DFT results

* Cd₂ZnSeTe₂ in #156: HSE06@PBE theoretical widest DOS gap near the Fermi level E_F 1.151 eV, theoretical HOMO-LUMO gap 1.151 eV
* Na₂ReI₆, two-dimensional structure: r²SCAN (remark: doubtful: it includes the strain energy of another functional's geometry) ΔE_f -0.83 eV/atom
* aluminum(III) oxide in #160, Zn_Al center (6-fold site), 1 out of 14: GGA-PBEsol ΔE_sub 5.38 eV
* ordered InP₀.₅As₀.₅ in #160, (11-20) face, film thickness 8.6 Å: r²SCAN E_vac − E_CBM 4.01 eV
* 2H-stannic sulfide, two-dimensional structure, 2 monolayers: r2SCAN+D3(BJ) ionization potential (IP) 7.07 eV [measured: SnS2 (P-3m1): ionisation energy 6.44 eV (single crystal, 300 K, slight surface contamination, possible band bending, XPS)]
* Mg₄CdZnO₆ in #164, Zn_Cd (q = 0) center, 48-atom cell, μ_i = μ_i(pure element): PET-OMat-S (machine-learned potential) ΔE_f -0.57 eV
* β-trisilicon tetranitride in #176, Liᵢ (q = 0) center, supercell size: 28 atoms: LDA theoretical widest DOS gap near the Fermi level E_F 4.251 eV, theoretical HOMO-LUMO gap 0.000 eV [measured: undoped Si3N4 (amorphous): band gap 5.0 eV (298 K)]
* ordered SnMo₀.₅W₀.₅O₅ in #6: r2SCAN+SOC electron effective mass 1.50 m₀
* Cd2HgZn2S5 in Cm: PET-OMAD-S (machine-learned potential) volume per atom 22.4 Å3/atom
* TiNbGe₂Si₂ in #5: MACE-MPA-0 (machine-learned potential) volume per atom 15.3 Å3/atom
* GeSi₄C in #8: GGA-PBEsol ΔE_f 0.18 eV/atom
* Cd₂SiMoO₇ in #8, V_O (q = 0) center (site 4 of 5), supercell size: 33 atoms: GGA-PBEsol mean outward NN displacement Δr around the defect -0.081 angstrom, maximum atomic displacement in the host lattice 0.219 angstrom